When Pb4HgS5 (R-3m) is calculated with TASK, the harmonic mean of the directional hole effective masses is 0.362 m_0.
When alpha-V2O5 (Pmmn) is calculated with MS-PBEl, the harmonic mean of the directional hole effective masses is 2.599 m_0.
We ran MGGAC on AtIBr2 (Cmc21) (at 2 GPa) and found that its harmonic mean of the directional hole effective masses is 1.296 m_0.
We ran PBEsol on Al7PAs2Sb4 (R3m) (pressure: 6 GPa) and found that its harmonic mean of the directional hole effective masses is 0.285 m_0.
When rutile-type silicon dioxide is calculated with WC, the harmonic mean of the directional hole effective masses is 1.191 m_0.
We ran PBEsol on NiNa2Mn2O6 (R3) (on the lattice of NiAg2Mn2O6) (remark: doubtful) and found that its harmonic mean of the directional hole effective masses is 5.774 m_0.
We ran r2SCAN on IrNbSi (F-43m) (remark: doubtful) and found that its harmonic mean of the directional hole effective masses is 0.672 m_0.
We ran r²SCAN+D3(BJ) on Mo3WSe8 (P-6m2) ((0001)-plane biaxial strain: -3%) (remark: doubtful) and found that its harmonic mean of the directional hole effective masses is 0.702 m_0.
We ran rVV10 on CH2ClI (Pna2_1) (pressure: 2 GPa) and found that its harmonic mean of the directional hole effective masses is 2.335 m_0.
When Zn4AtI7 (Cm) is calculated with rVV10 (remark: doubtful), the harmonic mean of the directional hole effective masses is 0.720 m_0.
When CsTaAs2O8 (C2/m) is calculated with HSE06 (remark: doubtful), the harmonic mean of the directional hole effective masses is 4.241 m_0.
When Y2OS2 (P4/nmm) is calculated with HSE06+D3(BJ) (remark: doubtful), the harmonic mean of the directional hole effective masses is 0.910 m_0.
When Al4GaB3N8 (P3m1) is calculated with r²SCAN+D3(BJ), the harmonic mean of the directional hole effective masses is 0.533 m_0.
We ran GLLB-SC on Zn2CaO3 (P3m1) (pressure: 3 GPa) (remark: doubtful) and found that its harmonic mean of the directional hole effective masses is 1.415 m_0.
When Pt2TiS6 (P-31m) is calculated with rev-vdW-DF2, the harmonic mean of the directional hole effective masses is 0.503 m_0.
When C2H2N6O4 (P2_1/c) (pressure: 4 GPa) is calculated with LDA (remark: doubtful), the harmonic mean of the directional hole effective masses is 5.403 m_0.
We ran r²SCAN+D3(BJ) on C28H24N2O4S4 (P-1) (pressure: 3 GPa) (remark: doubtful) and found that its harmonic mean of the directional hole effective masses is 6.702 m_0.
We ran r2SCAN on Zn2HgCdTe4 (Pm) ((001)-plane biaxial strain: +2.4%) and found that its harmonic mean of the directional hole effective masses is 0.175 m_0, its elastic strain energy is 8.571 meV/atom and its average in-plane stress (tensile positive) is 1.791 GPa.
When SnPdF6 (R-3m) is calculated with vdW-DF-C09, the harmonic mean of the directional hole effective masses is 1.725 m_0.
When CdK2Cl4 (C2/m) is calculated with PBEsol (remark: doubtful), the harmonic mean of the directional hole effective masses is 1.377 m_0.
We ran rVV10 on Ga3N2P (R32) (in the unit cell of Ga3N2As) and found that its harmonic mean of the directional hole effective masses is 1.940 m_0.
We ran LDA (VWN) on TiSiO4 (titanium orthosilicate) (Cmmm) and found that its harmonic mean of the directional hole effective masses is 1.800 m_0.
We ran revTPSS on GaBP2 (R3m) and found that its harmonic mean of the directional hole effective masses is 0.276 m_0.
We ran PBEsol on Zn6S2Te3Se (P1) (at 1 GPa) and found that its harmonic mean of the directional hole effective masses is 0.261 m_0.